First-principles data

compound	symmetry	system	theory	result
Heusler Pd2HfAl	Fm-3m	-	r2SCAN meta-GGA	ΔHf -0.8 eV per atom
NaBeN	P-6m2	carriers: holes	full matrix elements in PBEsol, on HSE06's bands	μh from full matrix elements 17 cm²/(V s)
SrBiO2I	Cmcm, no. 63	-	r2SCAN meta-GGA	highest Γ-point phonon frequency without LO–TO splitting 537 1/cm; frequency of the most intense Raman mode in the 120–400 cm⁻¹ range 167 1/cm; scattering efficiency S of the strongest band at Raman shifts from 120 to 400 cm⁻¹ 139.2 10⁻⁹ per cm and steradian; total Raman scattering efficiency in the 120–400 cm⁻¹ range (excluding LO modes) 463.2 10⁻⁹ per cm and steradian; integrated intensity of the strongest Raman peak between 120 and 400 cm⁻¹ relative to the whole spectrum 11 %
KSb2	Fd-3m, no. 227	-	a learned potential, which relaxed it where DFT didn't	MLIP equilibrium volume V0 31.30 A^3/atom; formation energy after relaxation with a machine-learned potential only -0.288 eV per atom; energy above the hull after geometry optimization with a machine-learning force field alone 52 meV per atom